Computed values

According to HSE06 + SOC, electrons in KHgF3 (Pm-3m) has a Seebeck coefficient at 300 K and a carrier concentration of 1e+18 cm⁻³ of -373 μV/K, a Seebeck coefficient at 300 K and a carrier concentration of 1e+19 cm⁻³ of -185 μV/K and a Seebeck coefficient at 300 K and a carrier concentration of 1e+20 cm⁻³ of -54 μV/K.
According to r2SCAN, Mg6Sn2Si (Immm) has an rms displacement of Si along the a axis at 298 K of 0.091 Å, a √⟨u_b²⟩ of Si at 298 K of 0.090 Å and a √⟨u_c²⟩ of Si at 298 K of 0.089 Å.
According to r2SCAN, triclinic Ti2O(PO4)2 (P-1, No. 2) has an energy above the ground-state hull of 34 meV/atom, a cohesive energy per atom of 6.02 eV atom⁻¹ and a theoretical density of 2.52 g cm⁻³.
According to r2SCAN, B2 ZrRu has a (1/ρ)(dρ/dT) at 300 K of 0.37 % per K, a ρ(77 K) of 0.76 micro-ohm cm, a lowest 8 nm nanowire resistivity among the three axes at 300 K of 30 micro-ohm cm, a current-weighted carrier mean free path ℓ (300 K) of 36 nm, a transport relaxation time τ_tr (Drude model, 300 K) of 35 fs and a κ_e (Wiedemann–Franz, 300 K) of 120 W/mK.